According to ωB97X-D3(BJ), gaseous CoCl2(NMe3)⁺ (quintet, in loosely held pieces, cation of: dichloro(trimethylamine)cobalt) (remark: a ground state's spin is unsure) has a Hirshfeld charge q(Co) of 0.49 e, a lowest Hirshfeld partial charge on any Cl atom of -0.21 e, a Hirshfeld charge of the most positive chlorine atom of -0.19 e, a Hirshfeld spin density on Co of 2.69, a lowest Hirshfeld spin population on a single Cl atom of 0.15 and a highest Hirshfeld atomic spin density on any Cl atom of 0.17.
According to DFT (LDA), HfO₂:Ba (3.12 cat%) in the monoclinic P21/c phase with compensating V_O on 1.56% of sites (Hf₃₁BaO₆₃ SQS supercell, one configuration, matched to the polar phase's (001) plane at -2% biaxial strain, own lowest-energy orientation) (remark: not checked against measurements) has an energy relative to the polar orthorhombic Pca2_1 film of -23.5 meV per formula unit.
At the DFT-HSE06 level, a Zr atom (bonded to 7 O at 2.02 to 2.31 Å; 2.2 Å from the defect's centre; 6.3 Å into the orthorhombic Hf0.5Zr0.5O2 from the interface) at an O vacancy (charge +2; 5.7 Å into the orthorhombic Hf0.5Zr0.5O2 from the interface) in a stack of layer of (100)-oriented o-Hf₀.₅Zr₀.₅O₂ with an amorphous SiO₂ underlayer (remark: one small model of the interface; the alloy is an ordered stand-in; atoms move off their sites; the defect has rebonded away from its first site) shows a Zr IAO charge (ground state) of 1.63 e.
According to r²SCAN molecular dynamics, a lattice Ge atom given an initial recoil energy in Ge in Fd3̄m, #227 (E_PKA = 17.2 eV, one run, T = 0 K, 144 atoms, CN = 4 (Ge), initial velocity along [-1 -0.52 -0.09], 43° off the PKA→bonded neighbor vector, impact parameter b = 1.2 Å to Ge 3.8 Å ahead) has a time at which the potential energy reaches its maximum of 161.1 fs, a distance of the primary knock-on atom (PKA) from its initial position when the potential energy is highest of 3.40 angstrom and a shortest Ge-Ge interatomic distance in the supercell during the trajectory of 1.93 angstrom.
At the r²SCAN with semicore states level, an O atom (bonded to 3 In and 1 Zn at 2.02 to 2.33 Å) in amorphous In-Ga-Zn-O (In:Ga:Zn = 4:2:3) (quenched, defect-free, sample ID 1) (remark: such values missed their lab check; a learned potential made the glass) shows a C_Q(¹⁷O) of -1.80 MHz.
At the r²SCAN molecular dynamics level, the recoil ejection of O from the surface of bare rutile GeO2(110) (T = 0 K, cell area A = 1.07 nm², outward recoil ⊥ surface, outermost O bound to 2 substrate Ge atoms) (remark: not checked against measurements) shows an estimated outward kinetic energy Ek retained by the oxygen atom after ejection by a recoil of 7.282 eV of 0.25 eV and an estimated outward kinetic energy Ek retained by the oxygen atom after ejection by a recoil of 9.396 eV of 2.53 eV.
At the RPBE//r²SCAN+rVV10 level, the reaction Sn-O-H* + HfCl4 → Sn-O-HfCl3* + HCl (next cycle's ligand exchange; following O-H* + SnCl4 → O-SnCl3* + HCl and then O-SnCl3* + H2O → O-SnCl2(OH)* + HCl and then O-SnCl2(OH)* + H2O → O-SnCl(OH)2* + HCl and then O-SnCl(OH)2* + H2O → O-Sn(OH)3* + HCl; the grafted Sn is bonded to one O and one OH of the surface) on SiO₂(101) surface (α-cristobalite) bearing 4.9 OH/nm² as single silanols (surface supercell of 1.63 nm²) (remark: not checked against measurements) shows an E_ads of the unreacted molecule (negative = bound) of -0.48 eV, an overall reaction energy, from separated reactants to separated products of 0.40 eV, an energy of the separated products relative to the separated reactants, at the best site found of 0.16 eV, a reaction energy excluding product desorption (separated reactants to adsorbed products) of 0.53 eV and a desorption energy of the gaseous product of -0.14 eV.
According to DFT-HSE06, Al_In with added H near the a-HfO₂/a-In₂O₃ interface (6.7 angstroms inside the In₂O₃ (amorphous) from interface 1) (remark: one site in one model; not checked against measurements) has a passivation reaction energy at the midgap Fermi level of amorphous In₂O₃, chemical potential set by H₂ molecules (negative if exothermic) of -2.23 eV.
At the a collision-limit estimate on ωB97M(2)//PBE0-D3(BJ) level, the gas-phase reaction Ga(NH2)(NMe2)2 → Ga(NH2)(NMe2) + NMe2 (remark: not checked against measurements) shows a log10 of the upper-bound first-order rate constant (s⁻¹) in the high-pressure limit at 200 °C of -14.9, a log10 of the upper-bound first-order rate constant (s⁻¹) in the high-pressure limit at 300 °C of -8.8 and a log10 of the upper-bound first-order rate constant (s⁻¹) in the high-pressure limit at 400 °C of -4.5.
According to transition-state theory on optB88-vdW//r²SCAN+rVV10, the reaction [C2H6N]* + Ru(EtCp)(dmpd) → dmpd* + [C2H6N]Ru(EtCp) (Ru(EtCp)(dmpd) = (2,4-dimethylpentadienyl)(ethylcyclopentadienyl)ruthenium) at a full inhibitor layer of bis(dimethylamino)dimethylsilane (bound by SiMe2(NMe2)2 → SiC4H12N* + C2H6N*; 1.1 per nm²) on bare TiN(100) (1.78 nm² cell, gas at 10 Pa) (remark: not checked against measurements; a higher saddle may lie on the way; a structure isn't fully relaxed; an upper limit; assumes that the by-product leaves freely; from a constrained structure, not a true saddle; its electronic state is in doubt; the final products' energy is unknown; the true top may be higher; with estimated vibrations) has a log10 of the net turnover frequency in s⁻¹ at 150 °C, neglecting competing reactions of -37.0, a log10 of the net turnover frequency in s⁻¹ at 250 °C, neglecting competing reactions of -30.2 and a log10 of the net turnover frequency in s⁻¹ at 350 °C, neglecting competing reactions of -25.6.
At the a collision-limit estimate on PBE0-D3(BJ) level, the gas-phase reaction TeHBr → TeH + Br (remark: not checked against measurements; spin-orbit coupling is treated only roughly) shows a log10 of the upper-bound first-order rate constant (s⁻¹) in the high-pressure limit at 200 °C of -7.5, a log10 of the upper-bound first-order rate constant (s⁻¹) in the high-pressure limit at 300 °C of -3.6 and a log10 of the upper-bound first-order rate constant (s⁻¹) in the high-pressure limit at 400 °C of -0.8.
At the DFT-PBEsol level, the clean Ta-terminated θ-TaN(0001) surface with an adsorbed In_3 cluster (minimum-energy surface-parallel geometry) shows a shortest intracluster In–In distance of 2.94 angstrom, a nearest-neighbour distance to surface Ta of 2.87 angstrom, a Bader net charge on the supported cluster (positive = electron-deficient) of -0.20 e, a ms of the cluster (Hirshfeld, net) of 0.0 μB and a cluster–support adhesion energy, E_adh (gas-phase cluster fixed in the adsorbed geometry as reference, positive for binding) of 7.76 eV.
At the harmonic transition-state theory on RPBE//rev-vdW-DF2 level, the reaction Ta(CH3)3Cl2* → Ta(CH3)3Cl* + Cl* on Al-terminated Al3Ta(110) (remark: an adsorbed state has a lower form, perhaps behind a barrier; the reactant is unbound in this method, so this means little) shows a log10(k1/s⁻¹), forward step, T = 200 °C of 5.6, a log10(k1/s⁻¹), forward step, T = 300 °C of 6.7 and a log10(k1/s⁻¹), forward step, T = 400 °C of 7.4.
According to RPBE//rev-vdW-DF2, scission of surface-bound CH₃C into surface-bound CH₃ and a carbon adatom on the Hf/N termination of HfN(100) (remark: not checked against measurements; the program warned about an electronic state) has a reaction energy with each species adsorbed separately of -0.34 eV.
According to DD-r²SCAN, the nitrogen–hydrogen complex (N_{O}–Hᵢ) in monoclinic ZrO₂ in P2₁/c, #14 (lowest-energy structure taken separately for each charge) (remark: not checked against measurements) has a lowest eigenvalue of the elastic dipole tensor in charge state +2, with the Fermi level at the VBM (positive for lattice expansion) of -0.3 eV, a middle of the three eigenvalues of the elastic dipole P, charge state q = +2, Fermi level pinned at the VBM, P > 0 for expansion of 5.0 eV and an elastic dipole tensor, max. principal value (q = +2, EF at VBM, > 0 for expansion) of 9.0 eV.
At the r²SCAN+rVV10 level, the band of the bend of SiH bonded to three C (8 modes per cell) at the reacting site before the step Si-H* + SiMe3(NMe2) → Si-SiMe3* + HNMe2 on (0001)-oriented SiC (4H polytype) with one hydrogen atom bonded to each uppermost silicon atom (simulation cell of 1.0 nm²) (remark: not checked against measurements) shows an IR intensity per cell with the field normal to the surface of 0.0 km/mol.
At the PBE0-D3(BJ)//ωB97X-D3(BJ) level, gaseous IrS (name: iridium monosulfide) (remark: not checked against measurements) shows an IE_v of 8.74 eV, an IE_ad of 8.74 eV, an EA_vert of 1.90 eV, an adiabatic electron affinity of 1.93 eV and a negative-ion vertical detachment energy of 1.94 eV.
At the r²SCAN+rVV10 level, the reaction InCl(g) → InCl* (adsorption of a growth species) on clean AlAs(110) slab (simulation cell of area 1.36 nm²) (remark: its k-points omit Γ, so the gap may be too wide) shows a calculated gap of the thin slab with its surface states (before adsorption) of 1.85 eV and a calculated gap of the thin slab with its surface states (with the molecule adsorbed) of 1.81 eV.
According to rev-vdW-DF2, atomic Ni adsorbed on Al/Ni-terminated NiAl(110) precovered with 2.4 Ni(Cp) per nm² (A = 1.64 nm²) has a Bader net charge Q_ads of -0.39 e, a work function shift upon adsorption of -0.07 eV and a top harmonic vibrational frequency of the adsorbed species of 223 cm^-1.
At the ωB97X-D3(BJ) level, the gas-phase reaction Si(CH3)2(N(CH3)2)2 + Si(OH)(OSiH3)3 → Si(CH3)2(N(CH3)2)(OSi(OSiH3)3) + HN(CH3)2 (second reactant: a molecular model of a lone silanol; surface modeled: silica) shows an entropy change of the reaction at 298 K and 1 bar of -52.2 J/(mol K) and a change in zero-point energy on reaction of 8.0 kJ mol⁻¹.
According to harmonic transition-state theory on rev-vdW-DF2, the reaction ZrCp2* → Zr(cyclo[CCHCHCHCH])(Cp)* + H* on Si-terminated ZrSi2(021) (axes c < a < b) (remark: this method missed its lab check on barriers) has a log10(k1/s⁻¹), forward step, T = 200 °C of 9.4, a log10(k1/s⁻¹), forward step, T = 300 °C of 10.1, a log10(k1/s⁻¹), forward step, T = 400 °C of 10.5 and a log10 of the reverse reaction rate per site in s⁻¹ at unit coverages and 300 °C of -1.0.
At the rev-vdW-DF2 level, acac adsorbed on Ni/Si-terminated NiSi(111) (acac: acetylacetonate) shows a Bader net charge Q_ads of -2.09 e, a ΔΦ (after minus before adsorption) at one adsorbate per 1.16 nm² of -0.50 eV and a top harmonic vibrational frequency of the adsorbed species of 3068 cm^-1.
According to PBE0-D3(BJ), gaseous AlH3(AsH3) has an Al-L bond length (L bound through H) of 1.594 angstrom, an Al-L bond length (L bound through As) of 2.627 angstrom, an intrinsic atomic orbital charge on the central Al of 0.41 e and a QTAIM charge on the central Al of 2.21 e.
According to DFT-r2SCAN, a Zn atom (with a share of the trapped electrons; neighbours O at 2.01, 2.02 and 2.04 Å; nearest metal In at 2.65 Å; 1.52 Å from the defect) at an O vacancy (charge 0; the missing O was bonded to 2 In, 1 Ga and 1 Zn; nearest metals Zn at 1.5 Å, In at 1.9 Å, Ga at 2.1 Å, In at 3.0 Å and Ga at 3.6 Å) in amorphous InGaZnO4 (cooled at 3 K/ps) (remark: not checked against measurements; a learned potential made the glass; includes a lasting rearrangement of the glass; with the core hole its sign may differ) has an initial-state ΔBE(Zn 1s) vs. the Zn mean in the defect-free film of 0.68 eV and a ΔEB(Zn 1s, initial state) with respect to the same site in the defect-free cell of 0.58 eV.